Compound	Symmetry	Case	Method	Remark	Result
amorphous In-Ga-Zn-O (In:Ga:Zn = 3:2:1)	-	Zn atom (bonded to 4 O; 3.90 Å from the defect) at an O vacancy holding one H (charge -1; as H on metal; the missing O was bonded to 1 In, 1 Ga and 1 Zn; nearest metals Zn at 1.9 Å, Ga at 1.9 Å, In at 2.2 Å, Ga at 3.2 Å and In at 3.7 Å)	r2SCAN	such values missed their lab check; a learned potential made the glass; metals trap two of the electrons, and in HSE06 such forms are almost never as stable as charge +1	QCC C_Q for Zn-67 19.9 MHz; quadrupolar asymmetry parameter ηQ 0.44
surface-fluorinated (-111)-oriented monoclinic HfO2 (fluorine areal density 18.3 nm⁻²)	-	F atom (bonded to Mo; F-Mo 1.82 Å; one of 4 alike) of intact adsorbed MoF6, coverage 0.76 per nm²	r2SCAN+rVV10	the surface is metastable, as it has a lower form; a bond of the surface opens	perpendicular height above the outermost heavy atom of the adsorbate-free substrate 1.4 angstrom
amorphous ternary oxide containing indium and zinc in a mole ratio of 5 to 1	-	H atom (of a hydroxyl; nearest O at 0.974 and 1.77 Å; its O has Zn at 1.97 Å (which has 5 O), In at 2.18 Å (5 O)) at interstitial H (charge -1; as a hydroxyl; nearest metals Zn at 2.5 Å, In at 2.6 Å, In at 2.6 Å, In at 2.7 Å and In at 3.1 Å)	HSE06 on r2SCAN geometries	such values missed their lab check, which had only other elements; a learned potential made the glass; it may ionize in a larger cell; metals trap two of the electrons, and in HSE06 such forms are almost never as stable as charge +1; includes a lasting rearrangement of the glass	²H quadrupolar coupling constant (C_Q) 0.258 MHz; quadrupolar asymmetry parameter ηQ 0.11
a shorted capacitor of wurtzite AlN (0001) between HfN(110) electrodes	-	8 cation planes thick, rock-salt HfN strained to fit the film, abrupt single-domain model	LDA on r2SCAN+rVV10 geometries	the same calculation in HSE06 missed its lab check	electron SBH at the interface on the tail side of the polarization vector 2.48 eV; electron SBH at the interface on the head side of the polarization vector 1.46 eV; hole barrier Φh at the interface with negative bound polarization charge 1.80 eV; depth of the valence-band maximum below the electrode Fermi level (P toward the interface) 2.83 eV
gas-phase formation of WO(CH3O)3F and HF from WO(CH3O)2F2 and CH3OH by protonolysis	-	-	r2SCAN-D4//ωB97X-D3(BJ)	the same calculation in ωB97M-V missed its lab check on activation energies; the saddle lies below the separated products	activation enthalpy at 298 K relative to the separated reactants on the singlet surface -20.7 kJ/mol
amorphous HfO2 on amorphous InGa3Zn2O8	-	O atom (bonded to 1 H at 0.97 Å, 1 Zn at 2.02 Å, 1 In at 2.18 Å and 1 Hf at 2.30 Å; bonded to the added H; 0.1 Å into the amorphous InGa3Zn2O8 from the interface) at a Ga vacancy with added H (charge +1; spin moment 1 μB; 1.4 Å into the amorphous InGa3Zn2O8 from the interface) in a stack	HSE06 ΔSCF	atoms' shifts narrowly missed their lab check; one small model of the interface; the mean of any spin-split line; includes a wider rearrangement of the stack; atoms move off their sites; the passivant doesn't stay bonded at the defect	oxygen 1s binding energy minus its average over the interior of the amorphous InGa3Zn2O8 lacking the defect 1.55 eV
a-InGaZnO4 with each replaced O exchanged for 2 F, 0.9 per nm², starting from the bare surface	-	recoil ejection of F from the surface, kick along the outward normal to the F atom, which has 1 F-In and 1 F-Ga bonds to the surface and is outermost, 1.16 nm² cell at 0 K	r2SCAN+rVV10 on r2SCAN geometries	not checked against measurements; a learned potential made the glass	rigid dissociation energy for loss of neutral F (no atoms relaxed) 5.84 eV
Zn4SeS3	P-43m	substitutional indium on the zinc site, an ordered alloy, with the pure elements as reservoirs	HSE06	not checked against measurements	energy of defect formation with the Fermi level at the gap centre 0.78 eV; most stable charge state with the Fermi level at midgap 1 e; energy of formation for net charge +1 with the electron chemical potential at the VBM -0.74 eV
vacuum-separated ZrO2 (001) slab containing 6 cation layers and constructed from the monoclinic structure (space group P21/c)	-	2×1 cell, bare, doped with 2 Al for Zr and 1 O vacancy per 54 Å² cell, dopants in the outermost cation layer	r2SCAN+rVV10	this method missed its lab check; the doped film is only metastable with the dopants in the middle	dopant segregation energy referenced to the central layers of the film (negative values favour segregation) -0.936 eV per Al
bare GaN(10-10)	-	ordered monolayer of the phosphonic acid C6H7O3P (R-PO(OH)2 → RPO3H* + H*, R = phenyl, H* on a surface anion), 4.06 molecules per nm², 2 per cell	rev-vdW-DF2	this kind of calculation missed its lab check; such tilts were far too large; protons moved, so the layer isn't quite the equation's product	average angle between the molecular tails and the surface normal 19 °
amorphous ternary oxide containing gallium and zinc in a mole ratio of 5 to 1	-	O atom (neighbours Ga at 1.90 Å (which has 4 O), Ga at 1.94 Å (4 O), Zn at 2.00 Å (4 O), Zn at 2.22 Å (4 O); 2.38 Å from the defect) at an O vacancy with one H 2.4 Å away (charge -1; as H on metal; the missing O was bonded to 3 Ga; the metals nearest to the vacant site are Ga at 1.5 Å, Ga at 1.7 Å, Ga at 2.1 Å, Ga at 3.1 Å and Zn at 3.4 Å)	r2SCAN ΔSCF	not checked against measurements; a learned potential made the glass; metals trap two of the electrons; without the cell's charged background, about 0.2 eV higher per unit of positive charge	O 1s core-level shift (CLS) from the mean O binding energy in the pristine film -0.66 eV
polar dissociation of an isolated Fe(C6H6)(C4H6) molecule to Fe(C4H6)⁻ and C6H6⁺ by electron impact	-	ligand: butadiene	PBE0-D3(BJ)//ωB97X-D3(BJ)	not checked against measurements; the double hybrid and the other functionals disagree; a ground state's spin is unsure	thermochemical threshold Eth(0 K) 9.99 eV
cubic BN	-	complex formed by interstitial hydrogen and substitutional magnesium on the boron site, in its lowest form at each charge	HSE06	not checked against measurements	transition level (0/2−) above Ev 4.82 eV; pressure coefficient of ε(0/-2) − EV 8 meV/GPa; linear pressure coefficient of E_CBM − ε(0/-2) -5 meV/GPa
amorphous In-Ga-Zn-O (In:Ga:Zn = 1:4:1)	-	O atom (bonded to 3 Ga at 1.84 to 1.91 Å) (the 3rd highest in coupling of 3 such), defect-free, quenched sample 4	LAK on r2SCAN geometries	such values missed their lab check; a learned potential made the glass	¹⁷O quadrupolar coupling constant C_Q 3.65 MHz
Si0.5Ge0.5(100)-(2×1), with one Cl on each dimer atom	-	etch step Cl(g) → Cl (on its neighbour Si), with none of the surface's bonds parted (the first reaction of Cl• near the Si-Si back bond of (*Ge)(*GeCl)(*Si)SiCl), 1.22 nm² cell	r2SCAN+rVV10	not checked against measurements; one random arrangement of the alloy; without the halogen atom's spin-orbit coupling	adsorption energy of the reactant in the initial state, negative when bound -0.31 eV
TiAl	P4/mmm	free-standing 2.31 nm thick (111) film, indices of the four-atom cell, 10 atomic layers	r2SCAN	magnetic here, unlike the bulk, perhaps spuriously	geometry-optimised interlayer separation (layers 1 and 2 from the top) 2.308 angstrom; geometry-optimised interlayer separation (layers 2 and 3 from the top) 2.317 angstrom; geometry-optimised interlayer separation (layers 3 and 4 from the top) 2.311 angstrom
4H-SiC	-	complex formed by a silicon vacancy defect and carbon on the silicon site, in its lowest form at each charge	HSE06	the spin is unsure; not checked against measurements	lowest principal value of the force dipole tensor at defect charge q = 0 (positive when it dilates the crystal) -15.0 eV; middle principal value of the elastic dipole tensor Pij at q = 0 (positive = expands the crystal) -8.5 eV; highest principal component of the elastic dipole tensor, P_max (charge state 0, positive for expansion of the host) -5.7 eV
the reaction CH3CH2I* → CH3CHI* + H* on Mo(110) precovered with 8.9 Cl per nm²	-	1.12 nm² cell	harmonic transition-state theory on RPBE//rev-vdW-DF2	the layer rearranges into a higher form than its reference, and a lower one may exist	log10 kb (s⁻¹ per site, unit coverages) at 300 °C 10.8; decadic logarithm of the reactive sticking coefficient at 300 °C in the absence of blocking by the layer -31.9
aqueous-phase reaction [Pd(C2H8N2)(H2O)2]²⁺ + C2H8N2 → [Pd(C2H8N2)2]²⁺ + 2 H2O	-	ligand, in any protonation state: ethylenediamine	ωB97M-V/SMD//B3LYP-D4 with 12 explicit outer waters	this method missed its lab check; the method's mean absolute error on like measurements is 2.5 log units; a structure keeps a stray imaginary mode	base-10 logarithm of the binding constant K at 25 °C 19.1; standard reaction Gibbs energy at 25 °C -108.7 kJ/mol
diamond-cubic Ge	Fd-3m	Au on Ge's site, at the measured lattice, charge 0, spin 1/2, about Cs symmetry, nucleus: Ge with 3 Ge at 2.43 to 2.48 Å and 1 Au at 2.48 Å, with the most spin, mean of 2 alike	HSE06	sensitive to the k-mesh; rough, as it's sensitive to the k-mesh; the isotropic part lacks core polarization	⁷³Ge principal hyperfine coupling constant of smallest magnitude -31.5 MHz; intermediate-magnitude principal value of the ⁷³Ge hyperfine tensor -32.1 MHz; germanium-73 hyperfine interaction along the principal axis of strongest coupling -57.9 MHz
Ru-site Ni at the commensurate RuAl(110)/TiN(111) heterointerface, N-terminated on the TiN side	-	one solute atom per 1.64 nm², matched at 13:21 surface cells, rotated by 11.3°, TiN strained by 1.7% and -1.2%	r2SCAN	not checked against measurements; an idealized interface, with no sites tried inside the TiN	lowest segregation energy, referenced to a substitutional site in bulk RuAl (negative values favour segregation) -0.40 eV
OH adsorbed on O-precovered (10.4 nm⁻²) Si-terminated NiSi2(111)	-	1.15 nm² cell	optB88-vdW//rev-vdW-DF2	the same calculation in rev-vdW-DF2 missed its lab check on clean surfaces; the surface itself rearranges; the layer rearranges into a lower form than its reference; may include a further rebuilding of the surface	E_form using H2O gas and H2 gas as references -1.36 eV; shift in adsorption energy vs. the clean surface (positive if weaker) -0.16 eV
(0001) face of beta-Si3N4 bearing 6.0 OH and 6.0 NH species per square nanometre	-	surface O atom (bonded to Si, and to Zr of the adsorbate; accepting 2 H bonds from N; level with the adsorbate-free surface's top heavy atom) beside reacted Zr(NMe2)4 (turned into C8H25N4Zr (with H from the slab, on O)), coverage 0.67 per nm²	r2SCAN ΔSCF on r2SCAN+rVV10 geometries	its lab check passed, but had no case like this; the surface is metastable, as it has a lower form; other products may be lower	BE(O 1s) relative to E_vac of the surface prior to adsorption (single-line experimental calibration) 535.88 eV
gas-phase formation of WO(CH3)3F and Al(CH3)2F from WO(CH3)2F2 and Al(CH3)3 via ligand exchange	-	-	transition-state theory with Eckart tunneling on r2SCAN-D4//ωB97X-D3(BJ)	not checked against measurements; in ωB97M-V at 300 °C it's limited by collisions, so only an upper bound; overstated, as the saddle lies below the reactants	log₁₀[k∞(100 °C)/(cm³ molec⁻¹ s⁻¹)] -9.5; log₁₀[k∞(200 °C)/(cm³ molec⁻¹ s⁻¹)] -9.9; log₁₀[k∞(300 °C)/(cm³ molec⁻¹ s⁻¹)] -10.7; log₁₀[k∞(400 °C)/(cm³ molec⁻¹ s⁻¹)] -11.3
(101) surface of α-cristobalite SiO2 with 4.9 Q³ silanols/nm²	-	band of the torsion of OH bonded to Si (one mode per cell) at the reacting site before the step O-HfBr3* + NH3 → O-HfBr2(NH2)* + HBr (earlier: HfBr4 binds at O-H and loses Br as HBr), 1.6 nm² cell	r2SCAN+rVV10	not checked against measurements	IR band intensity per simulation cell (electric field along the surface normal) 0.7 km/mol
the reaction Cu(C2H4)* → Cu* + C2H4* on Al/Cu-terminated θ-CuAl2(101)	-	-	optB88-vdW//rev-vdW-DF2	this method puts whole depositions too far uphill	ΔEr (each adsorbed species calculated separately) 0.00 eV
Janus WSSe homobilayer with atomic sequence Se-W-S-S-W-Se and stacking sequence AbA BcB from bottom to top	-	under a vertical pressure of 4 GPa, sites lettered from the bottom, anions in capitals	r2SCAN+rVV10	not checked against measurements	distance from the top atomic plane of the lower layer to the bottom atomic plane of the upper layer 2.762 angstrom; ΔV (top vacuum − bottom vacuum) -119.3 mV; interlayer shear frequency ωS in the rigid-layer model 24.2 1/cm; layer-breathing mode (LBM) frequency for rigid layers 43.8 1/cm; VB splitting at K (top two bands) 130 meV; ΔV (electrostatic potential averaged over atomic sites, top layer − bottom layer) -118.1 mV
amorphous ternary oxide containing indium and zinc in a mole ratio of 1 to 5	-	O atom (bonded to 4 Zn; 2.80 Å from the defect) at an O vacancy holding one H (charge -1; as H on metal; the missing O was bonded to 4 Zn; nearest metals Zn at 1.9 Å, Zn at 1.9 Å, Zn at 2.0 Å, Zn at 2.5 Å and In at 3.0 Å)	r2SCAN	not checked against measurements; a learned potential made the glass; it may ionize in a larger cell; metals trap two of the electrons, and in HSE06 such forms are almost never as stable as charge +1; without the cell's charged background, about 0.2 eV higher per unit of positive charge; with the core hole its sign may differ	initial-state O 1s binding energy relative to the average for oxygen in the defect-free film -0.19 eV; defect-induced initial-state shift in the O 1s binding energy of the same atom 0.16 eV
β-Ga2O3	-	substitutional beryllium on the gallium site, on the 4i site with 4 O neighbours at a mean 1.85 Å	HSE06	this charge state isn't settled	shortest Be–O separation, defect charge +3 1.59 angstrom; beryllium displacement from the lattice site in the +3 charge state 1.68 angstrom
H transport along the Σ9 (221) symmetric [1-10]-tilt grain boundary in face-centered cubic Cu	-	-	r2SCAN	this method missed its lab check	solute segregation energy from the preferred site in bulk copper (negative for binding) -0.20 eV
bare, unpassivated (110) NiAl	-	Cl atom (bonded to Nb, and to Al of the surface; one of 4 alike) of intact adsorbed NbCl5, coverage 1.08 per nm²	r2SCAN+rVV10	-	Cl–Nb bond length 2.53 angstrom; Cl–Al bond length to the surface 2.32 angstrom; perpendicular height above the outermost heavy atom of the adsorbate-free substrate 2.5 angstrom
WBr5 + SiHCl → W(SiHBrCl)Br4 (insertion, gas phase)	-	-	ωB97X-D3(BJ)	the bond is only partly broken in the product	Hirshfeld charge on W in the product 0.26 e; Hirshfeld charge on Si in the product 0.22 e